Calculated properties

Q: What does r²SCAN give for monoclinic LaCu3P2 (C2/m)?
A: The θ_D from the mean sound velocity is 305.1 K.

Task: estimate the r²SCAN+D3(BJ) result for Sn6AsP2Se6 (C2/m).
Answer: mean atomic volume 25 Å³ per atom

Task: estimate the PBEsol+DMFT result for orthorhombic Mo2Fe (Fmmm) (remark: doubtful: the cells may differ in a second way, such as a distortion that only some of them made, so their differences needn't come from the stated change).
Answer: largest long-lived d-shell local moment in the paramagnetic state 0.488 μB, max. instantaneous d moment 1.837 μB and ratio of the quasiparticle effective mass to the band mass 1.445

Task: estimate the PET-MAD-S 1.6 (machine-learned potential) result for rhombohedral Hf2GaC (R-3m) (remark: without LO-TO splitting).
Answer: maximum zone-center phonon frequency (no LO-TO splitting) 595 cm^-1

Task: estimate the PET-OMat-S (machine-learned potential) result for the (001) surface of monoclinic PdNi2Sn4 (C2/m) (5.1 Å thick).
Answer: γ_surf 0.8 J m-2

Task: estimate the PET-OMat-S (machine-learned potential) result for a substitutional Sn impurity at the Te site in stannite Cu2HgSiTe4 (1-in-16 replacement).
Answer: substitutional energy 1.1 eV

Q: What does PET-OMat-S (machine-learned potential) give for Co3Pd2Ni3 (R3m)?
A: The mean atomic volume is 12 Å³ per atom.

Task: estimate the HSE06 result for a substitutional I impurity at the S site in monoclinic Ag2Al2SSe3 (C2) (1-in-4 replacement) (remark: doubtful: it includes the strain energy of another functional's geometry).
Answer: substitutional energy 2.8 eV

Task: estimate the PBEsol result for the (10-10) surface of hexagonal triuranium octoxide (U3O8) (P-62m) (17.6 Å thick).
Answer: mean nearest-neighbor separation 2.070 Å, slab thickness between the outermost nuclei 16.33 Å and smallest interatomic separation 1.954 Å

Q: What does HSE06 give for the (0001) surface of rhombohedral Sc4IrNi2 (R-3m) (21.5 Å thick)?
A: The WF is 2.7 eV.

Task: estimate the optB86b-vdW result for a slab cut parallel to the (100) plane of Rh2Ge (approx. thickness 11 Å, Ir instead of the outermost Rh).
Answer: WF 4.9 eV

Q: What does r²SCAN give for the (100) surface of tetragonal Au4InSnSb2 (I4/mmm) (8.5 Å thick)?
A: The mean nearest-neighbor separation is 2.785 Å, the slab thickness between the outermost nuclei is 5.798 Å and the smallest interatomic separation is 2.717 Å.

Q: What does r²SCAN give for rhombohedral CoNi2Zn (R-3m) (remark: doubtful)?
A: The mean atomic volume is 11 Å³ per atom.

Q: What does PBEsol give for the (001) surface of CaIr4Si2 (P42/mnm) (5.7 Å film)?
A: The N(E) within ~0.2 eV of E_F is 0.806 states/eV per atom.

Q: What does PBEsol give for the (010) surface of AgSnInSe3 (Cmcm) (13.4 Å film)?
A: The γ_surf is 0.2 J m-2.

Task: estimate the MACE-MPA-0+D3(BJ) (machine-learned potential) result for a substitutional Br impurity at the S site (site 3 of 4) in trigonal ordered SnS1.6Se0.4 (P-3m1) (1-in-24 replacement).
Answer: substitutional energy -0.1 eV

Task: estimate the HSE06 result for the (001) surface of monoclinic Au3CuIn (P21/c) (4.2 Å thick).
Answer: theoretical electronic band gap 0.0 eV

Q: What does HSE06 give for Cs2Sr2PAs (P4mm)?
A: The theoretical widest band gap in the vicinity of the Fermi level is 1.721 eV and the theoretical E_LUMO − E_HOMO is 1.721 eV.

Q: What does r²SCAN+D3(BJ)-ATM give for a neutral native Cu interstitial in chalcocyanite (copper sulfate) (48-atom supercell, elemental reference states) (remark: not the ground state; doubtful: it includes the strain energy of another functional's geometry)?
A: The E_f is 0.7 eV.

Task: estimate the SevenNet-l3i5 (machine-learned potential) result for the (110) surface of orthorhombic VPd (Pnma) (7.9 Å thick).
Answer: γ_surf 1.7 J m-2

Task: estimate the MACE-MPA-0 (machine-learned potential) result for a substitutional Sn impurity at the Ga site in tetragonal Y2Zn4GaAl3 (P-4m2) (1-in-4 replacement).
Answer: substitutional energy 0.5 eV

Task: estimate the PBEsol result for orthorhombic Ir2Pd2CoNi3Si4 (Fmm2).
Answer: N(E) within ~0.4 eV of E_F 0.537 states/eV per atom, Hill-averaged shear modulus G_H 74.35 GPa, modulus of elasticity (Hill average) 202.0 GPa, highest Γ-point phonon frequency of the simulation cell 448.8 cm^-1, ΔE_mix vs. P4mm IrPdNi2Si2 and P4mm IrPdCo2Si2 -3.067 meV per atom and ν (Hill average) 0.359

Task: estimate the r²SCAN result for the (10-10) surface of trigonal barium cuprate (BaCuO2) (P3121) (11.4 Å thick).
Answer: γ_surf 0.7 J m-2

Q: What does SG4 give for the (11-20) surface of hexagonal Nb4InB2P (P-6m2) (4.9 Å thick)?
A: The N(E) within ~0.2 eV of E_F is 0.606 states/eV per atom.

Q: What does HSE06 give for Ru4Co4Au (I4/mmm)?
A: The theoretical electronic band gap is 0.0 eV.

Q: What does r²SCAN give for the (001) surface of scheelite cerium niobate (11.2 Å thick)?
A: The conduction band minimum below the vacuum level is 3.2 eV.

Q: What does PBEsol give for orthorhombic PtAu (Pmmn)?
A: The N(E) within ~0.4 eV of E_F is 0.976 states/eV per atom, the Hill-averaged shear modulus G_H is 42.82 GPa, the modulus of elasticity (Hill average) is 120.8 GPa, the ν (Hill average) is 0.410, the v_L (polycrystal) is 3.715 km/s and the isotropic aggregate V_S is 1.450 km/s.

Task: estimate the vdW-DF-cx result for tetragonal Pt5AlSn (P4/mmm).
Answer: N(E) within ~0.4 eV of E_F 0.516 states/eV per atom

Q: What does r²SCAN give for the (100) surface of monoclinic CaMnF6 (C2/m) (11.7 Å thick)?
A: The ionization potential (IP) is 9.0 eV.

Task: estimate the HSE12s result for the (110) surface of tetragonal HgSb2 (I41/amd) (6.2 Å thick) (remark: doubtful).
Answer: N(E) within ~0.2 eV of E_F 0.483 states/eV per atom

Q: What does r²SCAN give for a neutral Ga antisite on the Cr site (6-fold site) in hexagonal Cr3GaC2 (P63/mmc) (48-atom supercell, elemental reference states) (remark: doubtful)?
A: The E_f is 2.6 eV.

Task: estimate the TM result for the (010) surface of orthorhombic HfNb2P (Cmcm) (14.7 Å thick) (remark: doubtful: it includes the strain energy of another functional's geometry).
Answer: γ_surf 2.7 J m-2